Computed values

Task: estimate the DD-RSH-CAM result for the Cl_Sb defect in zinc blende GaSb in F-43m.
Answer: upper limit of the stable charge-state range 2 e

Task: estimate the dielectric-dependent range-separated hybrid r2SCAN result for Ge_P in single-layer phosphorene without substrate (remark: a charge is only barely stable).
Answer: largest stable q (signed) 1 e and lower end of the range of stable charges -1 e

Task: estimate the DD-RSH-CAM result for the Ti_C defect in 4H-SiC (lattice site of multiplicity 2 and Wyckoff letter b, bonded to 4 Si, bond lengths averaging 1.88 Å) (remark: this method missed its lab check).
Answer: upper limit of the stable charge-state range 3 e and lowest stable net charge -1 e

Task: estimate the r2SCAN with HSE06 band edges result for Ce on Si's site in zinc-blende GeSi in F-43m (remark: a further charge may be stable; not checked against measurements).
Answer: upper limit of the stable charge-state range 1 e and lowest stable net charge -1 e

Q: What does DD-RSH-CAM give for Sr on Zr's site in ZrO2 in P42/nmc (remark: a further charge may be stable)?
A: The upper limit of the stable charge-state range is 0.00 e and the lowest stable net charge is -2 e.

Task: estimate the DD-RSH-CAM result for B on Be's site in wurtzite BeO in P63mc (remark: this method missed its lab check).
Answer: upper limit of the stable charge-state range 1 e and lowest stable net charge -1 e

Q: What does DD-RSH-CAM give for the Wᵢ defect in zinc blende AlP in F-43m (remark: a lower state may be missing; a charge may not be stable; this method missed its lab check)?
A: The upper limit of the stable charge-state range is 3 e.

Task: estimate the r2SCAN with HSE06 band edges result for interstitial Ar in alpha-Si3N4 in P31c (remark: the carriers may be the host's own; a lower state may be missing).
Answer: upper limit of the stable charge-state range 0.00 e

Task: estimate the r2SCAN with HSE06 band edges result for the Naᵢ defect in rutile TiO₂ (remark: a lower state may be missing; a further charge may be stable).
Answer: upper limit of the stable charge-state range 1 e and lowest stable net charge 0.00 e

Q: What does DD-RSH-CAM give for the Feᵢ defect in 3R-MoS₂ in R3m (remark: a lower state may be missing; a further charge may be stable; this method missed its lab check)?
A: The upper limit of the stable charge-state range is 2 e and the lowest stable net charge is 0.00 e.

Task: estimate the hybrid DFT (HSE06) result for the Sb_Se defect in 2H-MoSe₂ in P6₃/mmc (remark: not checked against measurements).
Answer: upper limit of the stable charge-state range 0.00 e and lowest stable net charge -1 e

Task: estimate the r2SCAN+rVV10 with HSE06 band edges result for the Bi_Te defect in 2H-MoTe₂ in P6₃/mmc (remark: this method missed its lab check).
Answer: upper limit of the stable charge-state range 0.00 e and lowest stable net charge -1 e